Simulation summary

crystal  space group  system  method  remark  result
Cu  Fm-3m  C trapped at a vacancy  r2SCAN  not checked against measurements  log10 of the vacancies per host atom needed to trap half of the C (100 °C) -3.4; log10 of the vacancies per host atom needed to trap half of the C (400 °C) -2.4; log10 of the vacancies per host atom needed to trap half of the C (800 °C) -1.9
N_O in a-InGaZnO₄  -  first shell of the O site before the defect is introduced: Zn at 1.91 Å, In at 2.09, 2.18 and 2.27 Å  HISS  a learned potential made the glass; not checked against measurements, and a related check on crystals missed; one site in one model  reaction energy of filling the O vacancy (negative if favourable) (from ½N2, charge 0 when empty and -1 when filled, Fermi level at the conduction band minimum) -0.48 eV; reaction energy of filling the O vacancy (negative if favourable) (from ½N2, charge +2 when empty and -1 when filled, Fermi level at the conduction band minimum) -2.47 eV
Li2PdSb  F-43m  r2SCAN structure  HSE06 + Boltzmann transport with a constant mean free path  the same calculation in r2SCAN missed its lab check  ordinary weak-field Hall coefficient at 295 K (negative if electron-like) 2.53 ×10⁻¹⁰ m³/C
Si–Cl bond-breaking reaction in the aqueous acid hydrolysis of Si(OH)₃-Cl by H₃O⁺  -  3 extra explicit H2O, [etchant] = 1 M, associative pathway  ωB97M-V/SMD//B3LYP-D4  this method missed its lab check; probably too high, as the hydronium must stay beside the bond  Gibbs energy of the reactant complex relative to the separated reactants (25 °C) 32.2 kJ/mol; Gibbs energy of the first transition state relative to the separated reactants (Si-O forms, 25 °C) 64.6 kJ/mol; Gibbs energy of the intermediate relative to the separated reactants (adduct, 25 °C) 56.7 kJ/mol; Gibbs energy of the second transition state relative to the separated reactants (Si-Cl breaks and H transfer, 25 °C) 57.4 kJ/mol; Gibbs energy of the product complex relative to the separated reactants (25 °C) 28.2 kJ/mol
diamond cubic silicon  #227  As–Pt defect pair (As_Si–Pt_Si), charge 0, spin 1/2, about Cs symmetry, nucleus: Pt with 3 Si at 2.31 to 2.33 Å and 1 As at 2.43 Å, part of the defect and with the most spin  PBEsol on HSE06 geometries  -  net spin on the atom (in its Voronoi cell) 0.172 electrons
(001)-stacked superlattice of MgO and BeO, both in the sodium chloride structure  -  4 and 2 cation planes in turn, stress-free, space group Pmn21, pseudocubic axes a ≤ b, single domain at 0 K and fixed strain  r2SCAN+rVV10 with PBEsol's Born charges and ε∞  not checked against measurements; the rock-salt cell is probably only metastable; r2SCAN+rVV10 misses the rise in permittivity seen in real (Be,Mg)O films  lowest principal static permittivity 10.2; middle principal static permittivity 10.6; highest principal static permittivity 12.0
gaseous HfF4(NH3)  -  name: amminetetrafluorohafnium  binary-encounter-Bethe (BEB) theory on Hartree-Fock orbitals with an ωB97M-V threshold  not checked against measurements; Hartree-Fock's electronic state may differ from DFT's  total electron-impact ionization cross section at 200 eV 8.72 Å²; total electron-impact ionization cross section at 500 eV 5.75 Å²; total electron-impact ionization cross section at 1000 eV 3.66 Å²
Se–La pair (neutral atoms, isolated)  -  lowest-lying state found, measured from the free-atom dissociation limit  scalar-relativistic r2SCAN  not checked against measurements  interaction energy (0.3 Å apart) 11101.4 eV; interaction energy (0.35 Å apart) 7540.7 eV; interaction energy (0.4 Å apart) 5169.1 eV; interaction energy (0.45 Å apart) 3648.3 eV; interaction energy (0.5 Å apart) 2668.1 eV; interaction energy (0.6 Å apart) 1530.2 eV
ferroelectric lithium tantalate  -  Ge substitutional on Ta  r2SCAN with HSE06 band edges  a charge may not be stable; such peaks were too low in GaN; this method missed its lab check on levels  emission peak if radiative (electron capture at charge 0) 3.26 eV
Pt adatoms on Pt(111)  -  periodic surface cell of 1.29 square nanometres  rev-vdW-DF2  not checked against measurements  mean formation energy per adsorbate (0.8 per nm², against Pt(s)) 1.16 eV; mean formation energy per adsorbate (14.8 per nm², against Pt(s)) 0.03 eV; mean formation energy per adsorbate (16.3 per nm², against Pt(s)) 0.02 eV
Si dangling bond (backed by three N) near the interface of SiO2 on Si3N4 (model 2)  -  z = 2.4 Å into amorphous Si₃N₄, with z = 0 at interface 2  HISS  one site in one model; shallow levels aren't counted  stable charge with the Fermi level at the VBM of amorphous Si3N4 1 e; stable charge with the Fermi level at the CBM of amorphous Si3N4 -1 e
zinc-blende SiGe  F-43m  Ga on Si's site next to interstitial H, an ordered alloy, charge 0, atom: Ga with 1 H at 1.70 Å and 3 Ge at 2.39 to 2.41 Å, part of the defect  HSE06 ΔSCF on r2SCAN geometries  such values missed their lab check, which had only other elements; one k-point can split like atoms by about 0.3 eV  core-level Ga 2p binding-energy shift (relative to Ga on Si's site at charge -1) 0.86 eV
RuF₅ + Al(CH₃)₃ → Ru(CH₃)F₄ + Al(CH₃)₂F (gas-phase ligand exchange)  -  -  ωB97X-D3(BJ)  -  Ru-F distance (reacting bond in the first reactant) 1.83 Å; Ru-F Mayer bond order (reacting bond in the first reactant) 0.89; Hirshfeld charge on the Ru in the first reactant 1.02 e; Al-C distance (reacting bond in the second reactant) 1.96 Å; Al-C Mayer bond order (reacting bond in the second reactant) 1.05; Hirshfeld charge on the Al in the second reactant 0.59 e
clean Ge(001)-(2×1) surface  -  band of the antisymmetric deformation of SiH3 bonded to Si (2 modes per cell) at the reacting site after the step Si2H6(g) → Si2H5* + H* (at neighbouring atoms of two dimers in one row (bare Ge and bare Ge)), slab model with a cell area of 2.6 nm²  r2SCAN+rVV10  the product may have lower forms  harmonic wavenumber of the band's lowest mode 927 cm-1; harmonic wavenumber of the band's highest mode 931 cm-1
Ni adatom on a free-standing 1H-WS₂ monolayer with a nearest-neighbour S divacancy in the top layer  -  -  RPBE on r2SCAN+rVV10 geometries  not checked against measurements  barrier to pass through the sheet from where it lands (from above) 3.91 eV; barrier to pass through the sheet from where it lands (from below) 2.76 eV
a free-standing (001) film of 6 cation layers cut from polar orthorhombic (Pca21) Hf0.5Zr0.5O2  -  polar axis c, Hf and Zr in alternate planes, with 2 × (O replaced by 2 F) on each face per 26 Å² cell, faces named by its polarization as cut  r2SCAN+rVV10  not checked against measurements; the film left that phase as it relaxed, and what it became depends on the search  mean bond length of F bound to 2 cations (at the polarization's positive face) 2.11 Å; mean Bader charge of F bound to 2 cations (at the polarization's positive face) -0.74 e; mean bond length of O bound to 3 cations (at the polarization's positive face) 2.07 Å; mean Bader charge of O bound to 3 cations (at the polarization's positive face) -1.29 e
gallium arsenide  #216  As-site C in the core of the 90° As-core Shockley partial, Burgers vector 1/6⟨112⟩, line along ⟨110⟩, glide plane (111), core structure: glide set, with the double-period reconstruction, one defect per 16.0 Å of line  r2SCAN  this method missed its lab check in Si; includes the potential of a charged line, which depends on the cell  binding energy to the dislocation (positive if they attract, Fermi level 0.2 eV above the valence band) 0.84 eV; binding energy to the dislocation (positive if they attract, Fermi level 0.82 eV above the valence band) 0.84 eV
La3Ni4Si4  Immm  r2SCAN structure, axes a < b < c  r2SCAN + Boltzmann transport with a constant relaxation time  this method missed its lab check on Hall coefficients for a constant mean free path; a component's sign depends on the scattering that is assumed  ordinary weak-field Hall coefficient at 295 K (negative if electron-like) (field along a) 1.69 ×10⁻¹⁰ m³/C; ordinary weak-field Hall coefficient at 295 K (negative if electron-like) (field along b) 4.26 ×10⁻¹⁰ m³/C; ordinary weak-field Hall coefficient at 295 K (negative if electron-like) (field along c) -1.37 ×10⁻¹⁰ m³/C; ordinary weak-field Hall coefficient at 295 K (negative if electron-like) (averaged over directions) 1.53 ×10⁻¹⁰ m³/C
amorphous InGaZnO_x (In/Ga/Zn molar ratio 2/2/1)  -  O atom (bonded to 1 In, 1 Ga and 1 Zn at 1.80 to 2.05 Å), undefected host, quenched structure no. 3  r2SCAN with semicore states  such values missed their lab check; a learned potential made the glass  quadrupole coupling C_Q of ¹⁷O 5.40 MHz
OH overlayer on θ-CuAl₂(001) with Al termination  -  periodic surface cell of 1.46 square nanometres  rev-vdW-DF2  not checked against measurements; the surface itself rearranges; at best metastable in rev-vdW-DF2; may be far too high, as forms that rebuild the surface were set aside  mean formation energy per adsorbate (16.4 per nm², against H2O(g) and H2(g)) -1.34 eV
alpha-Al2O3  R-3c  P on O's site, neutral, 1 unpaired electron, 1e20 defects/cm³, averaged over directions  HSE06 (partly with r2SCAN force constants) + T-matrix and Boltzmann transport  the same calculation in r2SCAN missed its lab check; leaves out scattering by the defect's spin or reorientation  lattice thermal conductivity at 300 K (free paths limited by boundaries to 20 nm) 10.3 W/(m K); lattice thermal conductivity at 300 K (free paths limited by boundaries to 100 nm) 16.0 W/(m K); lattice thermal conductivity at 300 K (free paths limited by boundaries to 1000 nm) 23.3 W/(m K)
4L MoS₂ (AbA BaB AcA CaC)  -  stacking notation starts at the bottom, capitals mark anions  LDA  not checked against measurements  valence band maximum relative to the vacuum above -5.489 eV; conduction band minimum relative to the vacuum above -4.648 eV
the D022 Al3Nb(112) / 4 atomic planes of hcp Ru(0001) / D022 Al3Nb(112) junction  -  listed from the bottom up, matched at 3:13:3 surface cells, strained by up to 2.7%, each crystal's close-packed rows turned from the last one's by 19° then 19°, the two leads aligned  r2SCAN  this method missed its lab check; an idealized interface  work of adhesion (between the Ru and the upper Al3Nb) 4.00 J/m²
O-deficient, Sr-doped monoclinic HfO₂ (P21/c), 3.12% of cation sites holding Sr and 1.56% of O sites empty for charge neutrality  -  epitaxially strained to the (001) plane of the polar phase at +2% biaxial strain, in its own lowest-energy orientation, single Hf₃₁SrO₆₃ SQS  LDA  not checked against measurements  mean static permittivity (at fixed strain) 17.4; static permittivity normal to the film (at fixed strain, with its long axis in the film's plane and its twofold axis in the film's plane) 19.8; mean optical permittivity 4.90; lowest principal static permittivity (at fixed strain) 14.7; middle principal static permittivity (at fixed strain) 17.7; highest principal static permittivity (at fixed strain) 19.8